Computed values

Crystal  Space group  Functional  Unscreened plasma frequency [eV]  √⟨v_F²⟩ [×10⁵ m/s]  Bulk resistivity × electron mean free path [×10⁻¹⁶ Ω m²]  Lowest plasma frequency ω_p [eV]  max. plasma freq. [eV]  Best-axis ρλ [×10⁻¹⁶ Ω m²]
Pd-Ag compound Pd3Ag4  Immm, no. 71  r2SCAN meta-GGA  6.15  7.86  12.2  5.27  6.82  8.81
nickel niobium sulfide (NiNb3S6)  P6322, no. 182  r2SCAN meta-GGA  1.74  2.30  39.4  0.59  2.09  27.6
Ba-Ca compound Ba5Ca6  Immm, no. 71  r2SCAN meta-GGA  1.30  2.16  68.4  1.11  1.44  56.8
scandium zirconium sulfide (Sc2ZrS)  R3m, no. 160  r2SCAN meta-GGA  2.96  3.04  17.5  2.87  3.01  16.7
Sc-Cu-Zn compound Sc3CuZn2  Cmmm, no. 65  r2SCAN meta-GGA  4.67  4.56  10.6  4.61  4.74  10.4
TiPtCu2  P21/m  r2SCAN meta-GGA  3.60  3.16  14.2  3.34  3.82  13.1
Fe2AsP  Pmc21, no. 26  r2SCAN meta-GGA  1.05  2.38  118  0.92  1.12  94.3
V-W-Mo compound V3W3Mo2  Immm, no. 71  r2SCAN meta-GGA  6.65  7.14  8.43  5.57  7.30  6.98